{"formula": "amorphous phase of In-Ga-Zn-O with 2:1:2 cation stoichiometry", "case": "O atom (bonded to 2 In and 1 Ga at 1.84 to 2.17 Å), defect-free, quenched sample 5", "xc": "LAK on r²SCAN geometries", "remark": "such values missed their lab check; a learned potential made the glass", "¹⁷O quadrupole coupling constant (C_Q) [MHz]": 5.12}
{"formula": "amorphous indium-gallium oxide (1:1 In:Ga)", "case": "O atom (bonded to 3 In; 3.14 Å from the defect) at an O vacancy (charge +2; the missing O was bonded to 3 In and 1 Ga; nearest metals In at 2.4 Å, In at 2.5 Å, Ga at 2.7 Å, In at 2.7 Å and Ga at 3.2 Å)", "xc": "LAK on r²SCAN geometries", "remark": "such values missed their lab check; a learned potential made the glass; the structure isn't a minimum in HSE06", "¹⁷O quadrupole coupling constant (C_Q) [MHz]": 4.70}
{"formula": "amorphous In-Zn oxide (In:Zn = 2:1)", "case": "O atom (bonded to 2 In and 2 Zn; 3.45 Å from the defect) at an O vacancy holding one H (charge +1; as H on metal; the missing O was bonded to 2 In and 1 Zn; nearest metals Zn at 1.8 Å, In at 2.1 Å, In at 2.6 Å, In at 3.7 Å and Zn at 3.8 Å)", "xc": "HSE06 on r²SCAN geometries", "remark": "such values missed their lab check; a learned potential made the glass; includes a lasting rearrangement of the glass; the sign means little, as η is near 1", "¹⁷O quadrupole coupling constant (C_Q) [MHz]": -2.79}
{"formula": "amorphous gallium-zinc oxide (2:1 Ga:Zn)", "case": "O atom (bonded to 2 Ga and 1 Zn at 1.82 to 1.92 Å), defect-free, quenched sample 8", "xc": "LAK on r²SCAN geometries", "remark": "such values missed their lab check; a learned potential made the glass", "¹⁷O quadrupole coupling constant (C_Q) [MHz]": 4.85}
{"formula": "amorphous In-Ga-Zn oxide (In:Ga:Zn = 3:2:1)", "case": "O atom (bonded to 2 In and 1 Ga at 1.82 to 2.19 Å), defect-free, quenched sample 7", "xc": "LAK on r²SCAN geometries", "remark": "such values missed their lab check; a learned potential made the glass", "¹⁷O quadrupole coupling constant (C_Q) [MHz]": 3.50}
{"formula": "amorphous indium-zinc oxide (5:1 In:Zn)", "case": "O atom (bonded to 3 In and 1 Zn; 2.94 Å from the defect) at interstitial H (charge -1; as a hydroxyl; nearest metals Zn at 2.4 Å, Zn at 2.4 Å, Zn at 2.5 Å, In at 2.5 Å and In at 3.1 Å)", "xc": "LAK on r²SCAN geometries", "remark": "such values missed their lab check; a learned potential made the glass; metals trap two of the electrons, and in HSE06 such forms are almost never as stable as charge +1; includes a lasting rearrangement of the glass", "¹⁷O quadrupole coupling constant (C_Q) [MHz]": -3.16}
{"formula": "amorphous phase of In-Ga-Zn-O with 2:3:1 cation stoichiometry", "case": "O atom (bonded to 2 In and 1 Zn; 3.23 Å from the defect) at an O vacancy holding one H (charge +1; as H on metal; the missing O was bonded to 2 Ga and 1 Zn; nearest metals Ga at 1.7 Å, Ga at 1.7 Å, Zn at 2.6 Å, Ga at 3.5 Å and Zn at 3.5 Å)", "xc": "HSE06 on r²SCAN geometries", "remark": "such values missed their lab check; a learned potential made the glass; includes a lasting rearrangement of the glass", "¹⁷O quadrupole coupling constant (C_Q) [MHz]": 5.53}
{"formula": "amorphous In-Ga oxide (In:Ga = 1:2)", "case": "O atom (bonded to 2 In and 1 Ga; 2.42 Å from the defect) at interstitial H (charge -1; as a hydroxyl; nearest metals Ga at 2.4 Å, Ga at 2.6 Å, In at 2.7 Å, Ga at 2.9 Å and In at 2.9 Å)", "xc": "HSE06 on r²SCAN geometries", "remark": "such values missed their lab check; a learned potential made the glass; metals trap two of the electrons, and in HSE06 such forms are almost never as stable as charge +1; includes a lasting rearrangement of the glass", "¹⁷O quadrupole coupling constant (C_Q) [MHz]": 4.11}
{"formula": "amorphous In-Ga-Zn oxide (In:Ga:Zn = 1:2:1)", "case": "O atom (bonded to 1 In, 1 Ga and 1 Zn; 3.14 Å from the defect) at interstitial H (charge -1; as H on metal; nearest metals Ga at 1.6 Å, Zn at 2.2 Å, Zn at 2.6 Å, Ga at 3.1 Å and Ga at 3.2 Å)", "xc": "DFT-r2SCAN", "remark": "such values missed their lab check; a learned potential made the glass; usually not the lowest form at this charge; includes a lasting rearrangement of the glass", "¹⁷O quadrupole coupling constant (C_Q) [MHz]": 5.43, "asymmetry parameter of the nuclear quadrupole interaction": 0.47}
{"formula": "amorphous In-Ga-Zn oxide (In:Ga:Zn = 1:4:1)", "case": "O atom (bonded to 2 Ga and 1 Zn at 1.83 to 1.99 Å), defect-free, quenched sample 8", "xc": "LAK on r²SCAN geometries", "remark": "such values missed their lab check; a learned potential made the glass", "¹⁷O quadrupole coupling constant (C_Q) [MHz]": 4.45}
{"formula": "amorphous In2O3", "case": "O atom (bonded to 3 In; 1.58 Å from the defect) at interstitial H (charge -1; as a hydroxyl; nearest metals In at 2.4 Å, In at 2.5 Å, In at 2.7 Å, In at 2.9 Å and In at 2.9 Å)", "xc": "LAK on r²SCAN geometries", "remark": "such values missed their lab check; a learned potential made the glass; it may ionize in a larger cell; metals trap two of the electrons, and in HSE06 such forms are almost never as stable as charge +1; includes a lasting rearrangement of the glass", "¹⁷O quadrupole coupling constant (C_Q) [MHz]": 3.52}
{"formula": "amorphous phase of In-Ga-Zn-O with 2:1:3 cation stoichiometry", "case": "O atom (bonded to 1 In and 3 Zn; to 4 Zn without the defect; 2.71 Å from the defect) at an O vacancy holding one H (charge +1; as H on metal; the missing O was bonded to 1 Ga and 2 Zn; nearest metals Ga at 1.8 Å, Zn at 1.9 Å, Zn at 2.1 Å, Zn at 2.9 Å and Ga at 3.3 Å)", "xc": "DFT-r2SCAN", "remark": "such values missed their lab check; a learned potential made the glass", "¹⁷O quadrupole coupling constant (C_Q) [MHz]": 1.37, "asymmetry parameter of the nuclear quadrupole interaction": 0.42}
{"formula": "amorphous indium-gallium oxide (1:5 In:Ga)", "case": "O atom (bonded to 1 In and 2 Ga; 3.67 Å from the defect) at an O vacancy (charge +2; the missing O was bonded to 3 Ga; nearest metals Ga at 1.8 Å, Ga at 2.0 Å, Ga at 2.3 Å, Ga at 2.5 Å and Ga at 3.2 Å)", "xc": "DFT-r2SCAN", "remark": "such values missed their lab check; a learned potential made the glass; includes a lasting rearrangement of the glass", "¹⁷O quadrupole coupling constant (C_Q) [MHz]": 4.30, "asymmetry parameter of the nuclear quadrupole interaction": 0.25}
{"formula": "amorphous indium-zinc oxide (1:2 In:Zn)", "case": "O atom (bonded to 4 Zn at 1.95 to 2.02 Å), defect-free, quenched sample 3", "xc": "LAK on r²SCAN geometries", "remark": "such values missed their lab check; a learned potential made the glass", "¹⁷O quadrupole coupling constant (C_Q) [MHz]": 2.52}
{"formula": "am-Ga2O3", "case": "O atom (bonded to 3 Ga at 1.84 to 2.13 Å) (the higher in coupling of 2 such), defect-free, quenched sample 7", "xc": "r²SCAN with semicore states", "remark": "such values missed their lab check; a learned potential made the glass", "¹⁷O quadrupole coupling constant (C_Q) [MHz]": 5.13}
{"formula": "amorphous gallium-zinc oxide (5:1 Ga:Zn)", "case": "O atom (bonded to 3 Ga; 3.25 Å from the defect) at interstitial H (charge -1; as a hydroxyl; nearest metals Zn at 2.3 Å, Ga at 2.3 Å, Ga at 2.4 Å, Ga at 2.7 Å and Ga at 3.0 Å)", "xc": "DFT-r2SCAN", "remark": "such values missed their lab check; a learned potential made the glass; metals trap two of the electrons; includes a lasting rearrangement of the glass", "¹⁷O quadrupole coupling constant (C_Q) [MHz]": 5.37, "asymmetry parameter of the nuclear quadrupole interaction": 0.34}
{"formula": "amorphous gallium-zinc oxide (1:5 Ga:Zn)", "case": "O atom (bonded to 4 Zn at 1.96 to 2.03 Å) (the highest in coupling of 3 such), defect-free, quenched sample 7", "xc": "r²SCAN with semicore states", "remark": "such values missed their lab check; a learned potential made the glass", "¹⁷O quadrupole coupling constant (C_Q) [MHz]": -2.30}
{"formula": "amorphous phase of In-Ga-Zn-O with 1:1:2 cation stoichiometry", "case": "O atom (of a hydroxyl; neighbours Zn at 1.90 Å (which has 4 O), Zn at 2.06 Å (4 O), In at 2.32 Å (6 O); H at 1.008 Å; 1.01 Å from the defect) at interstitial H (charge +1; as a hydroxyl; nearest metals Zn at 2.4 Å, Zn at 2.6 Å, Zn at 2.8 Å, Ga at 2.9 Å and In at 3.0 Å)", "xc": "DFT-r2SCAN", "remark": "such values missed their lab check; a learned potential made the glass; includes a lasting rearrangement of the glass", "¹⁷O quadrupole coupling constant (C_Q) [MHz]": -3.83, "asymmetry parameter of the nuclear quadrupole interaction": 0.19}
{"formula": "amorphous indium-gallium oxide (2:1 In:Ga)", "case": "O atom (bonded to 3 In and 1 Ga; 2.96 Å from the defect) at interstitial H (charge +1; as a hydroxyl; nearest metals In at 2.5 Å, In at 2.6 Å, In at 2.8 Å, Ga at 2.9 Å and In at 3.0 Å)", "xc": "DFT-r2SCAN", "remark": "such values missed their lab check; a learned potential made the glass; includes a lasting rearrangement of the glass", "¹⁷O quadrupole coupling constant (C_Q) [MHz]": -2.30, "asymmetry parameter of the nuclear quadrupole interaction": 0.34}
{"formula": "amorphous phase of In-Ga-Zn-O with 4:1:1 cation stoichiometry", "case": "O atom (bonded to 3 In and 1 Ga; 3.28 Å from the defect) at an O vacancy (charge +2; the missing O was bonded to 2 In and 1 Ga; nearest metals In at 2.3 Å, Ga at 2.6 Å, In at 2.8 Å, Zn at 3.0 Å and In at 3.8 Å)", "xc": "DFT-r2SCAN", "remark": "such values missed their lab check; a learned potential made the glass", "¹⁷O quadrupole coupling constant (C_Q) [MHz]": 2.90, "asymmetry parameter of the nuclear quadrupole interaction": 0.53}
{"formula": "amorphous gallium-zinc oxide (1:2 Ga:Zn)", "case": "O atom (bonded to 4 Zn at 1.94 to 2.04 Å), defect-free, quenched sample 4", "xc": "LAK on r²SCAN geometries", "remark": "such values missed their lab check; a learned potential made the glass", "¹⁷O quadrupole coupling constant (C_Q) [MHz]": -1.57}
{"formula": "amorphous phase of In-Ga-Zn-O with 5:1:3 cation stoichiometry", "case": "O atom (bonded to 4 In; to 3 In without the defect; 3.42 Å from the defect) at an O vacancy holding one H (charge -1; as H on metal; the missing O was bonded to 4 In; nearest metals In at 1.7 Å, In at 1.8 Å, In at 2.2 Å, In at 2.4 Å and Zn at 3.2 Å)", "xc": "DFT-r2SCAN", "remark": "such values missed their lab check; a learned potential made the glass; it may ionize in a larger cell; metals trap two of the electrons, and in HSE06 such forms are almost never as stable as charge +1", "¹⁷O quadrupole coupling constant (C_Q) [MHz]": 3.03, "asymmetry parameter of the nuclear quadrupole interaction": 0.82}
{"formula": "amorphous Ga-Zn oxide (Ga:Zn = 1:1)", "case": "O atom (bonded to 2 Ga and 1 Zn; 3.37 Å from the defect) at an O vacancy (charge +2; the missing O was bonded to 4 Zn; nearest metals Zn at 1.8 Å, Zn at 2.1 Å, Zn at 2.4 Å, Zn at 2.5 Å and Ga at 3.0 Å)", "xc": "LAK on r²SCAN geometries", "remark": "such values missed their lab check; a learned potential made the glass", "¹⁷O quadrupole coupling constant (C_Q) [MHz]": -4.45}
{"formula": "amorphous In-Zn oxide (In:Zn = 1:3)", "case": "O atom (neighbours Zn at 1.95 Å (which has 4 O), Zn at 1.97 Å (4 O), Zn at 2.14 Å (4 O), In at 2.19 Å (5 O); 2.58 Å from the defect) at interstitial H (charge -1; as H on metal; nearest metals Zn at 1.7 Å, Zn at 1.8 Å, Zn at 2.4 Å, Zn at 3.0 Å and Zn at 3.3 Å)", "xc": "LAK on r²SCAN geometries", "remark": "such values missed their lab check; a learned potential made the glass; it may ionize in a larger cell; usually not the lowest form at this charge", "¹⁷O quadrupole coupling constant (C_Q) [MHz]": 2.43, "asymmetry parameter of the nuclear quadrupole interaction": 0.35}